Simulation summary

nitrogen diffusion along the Σ=13 (510)[001] symmetric tilt boundary of body-centred cubic Mo / DFT-PBEsol (remark: the same calculation in r2SCAN missed its lab check) / migration activation energy Em of the N interstitial along [001]: 0.79 eV / migration activation energy Em of the N interstitial along [1-50]: 2.41 eV